Calculated properties

Calculations on saltonseaite (Cl6K3MnNa) with r2SCAN+U+rVV10 and HSE06 yield a highest longitudinal-optic (LO) polar mode frequency of 260 cm^-1.